Simulation summary

Calculations on monoclinic Si3Ge3N8 (Pm) with HSE06 yield a calculated band gap of 4.6 eV.

Calculations on monoclinic Sb2Ga2Se4TeS (Pm) with PBE yield a calculated band gap of 0.0 eV.

In the lab, bulk TaNO (P21/c) shows a band gap of 2.4 eV. Calculations on a (001) slab of baddeleyite-type TaNO (10.1 Å film) with LDA yield a calculated band gap of 1.7 eV.

Calculations on a (11-20) slab of trigonal In2GaP3 (P3m1) (8.1 Å film) with PBE0@PBE yield a calculated band gap of 2.6 eV.